{"formula": "ScGe", "sg": "Cmcm", "case": "(001) top surface, current in that plane and perpendicular to [100], single crystal with fully diffuse surfaces", "xc": "r²SCAN + a Boltzmann size-effect model", "remark": "not checked against measurements; its bulk resistivity comes from a calculation that missed its lab check", "ρ_film (5 nm, 295 K) [μΩ·cm]": 94.9, "ρ_film (10 nm, 295 K) [μΩ·cm]": 62.1, "ρ_film (20 nm, 295 K) [μΩ·cm]": 46.1}
{"formula": "L12 PdCu3", "case": "(111) top surface, current in that plane and perpendicular to [10-1], single crystal with fully diffuse surfaces", "xc": "r²SCAN + a Boltzmann size-effect model", "remark": "not checked against measurements; its bulk resistivity comes from a calculation that missed its lab check", "ρ_film (5 nm, 295 K) [μΩ·cm]": 10.5, "ρ_film (10 nm, 295 K) [μΩ·cm]": 6.78, "ρ_film (20 nm, 295 K) [μΩ·cm]": 4.81}
{"formula": "NiCuSb2", "sg": "P-3m1", "case": "(10-11) top surface, current along [-12-10], single crystal with fully diffuse surfaces", "xc": "r²SCAN + a Boltzmann size-effect model", "remark": "not checked against measurements; its bulk resistivity comes from a calculation that missed its lab check", "ρ_film (5 nm, 295 K) [μΩ·cm]": 16.0, "ρ_film (10 nm, 295 K) [μΩ·cm]": 12.1, "ρ_film (20 nm, 295 K) [μΩ·cm]": 9.98}
{"formula": "B2 LuPd", "case": "(110) top surface, current along [001], single crystal with fully diffuse surfaces", "xc": "r²SCAN + a Boltzmann size-effect model", "remark": "not checked against measurements; its bulk resistivity comes from a calculation that missed its lab check", "ρ_film (5 nm, 295 K) [μΩ·cm]": 13.2, "ρ_film (10 nm, 295 K) [μΩ·cm]": 10.6, "ρ_film (20 nm, 295 K) [μΩ·cm]": 9.16}
{"formula": "hexagonal Ru2B3", "sg": "P63/mmc", "case": "averaged over orientations, single crystal with fully diffuse surfaces", "xc": "r²SCAN + a Boltzmann size-effect model", "remark": "not checked against measurements; its bulk resistivity comes from a calculation that missed its lab check", "ρ_film (5 nm, 295 K) [μΩ·cm]": 20.6, "ρ_film (10 nm, 295 K) [μΩ·cm]": 13.5, "ρ_film (20 nm, 295 K) [μΩ·cm]": 9.56, "ρ_film (50 nm, 295 K) [μΩ·cm]": 7.06}
{"formula": "tetragonal ZrNi2Si2", "sg": "I4/mmm", "case": "(111) top surface, current along [1-10], single crystal with fully diffuse surfaces", "xc": "r²SCAN + a Boltzmann size-effect model", "remark": "not checked against measurements; its bulk resistivity comes from a calculation that missed its lab check", "ρ_film (5 nm, 295 K) [μΩ·cm]": 23.9, "ρ_film (10 nm, 295 K) [μΩ·cm]": 20.0, "ρ_film (20 nm, 295 K) [μΩ·cm]": 17.9}
{"formula": "A15 Mo3Si", "case": "(111) top surface, current in that plane and perpendicular to [10-1], single crystal with fully diffuse surfaces", "xc": "r²SCAN + a Boltzmann size-effect model", "remark": "not checked against measurements; its bulk resistivity comes from a calculation that missed its lab check", "ρ_film (5 nm, 295 K) [μΩ·cm]": 21.3, "ρ_film (10 nm, 295 K) [μΩ·cm]": 17.2, "ρ_film (20 nm, 295 K) [μΩ·cm]": 15.0}
{"formula": "CrB-type NiB", "case": "averaged over orientations, single crystal with fully diffuse surfaces", "xc": "RPBE + a Boltzmann size-effect model", "remark": "not checked against measurements; its bulk resistivity comes from a calculation that missed its lab check", "ρ_film (5 nm, 295 K) [μΩ·cm]": 22.6, "ρ_film (10 nm, 295 K) [μΩ·cm]": 17.0, "ρ_film (20 nm, 295 K) [μΩ·cm]": 14.0, "ρ_film (50 nm, 295 K) [μΩ·cm]": 12.2}